Ru_Zr in m-ZrO2 (charge +2, spin 1, about C1 symmetry, nucleus: Zr with 7 O at 2.04 to 2.27 Å, 3.45 Å from the atom with the most spin) was studied in HSE06 hybrid DFT (remark: not checked against measurements; the ground state is unsure), where its quadrupole coupling eQVzz/h of ⁹¹Zr equals -28.0 MHz and its field-gradient asymmetry η equals 0.40.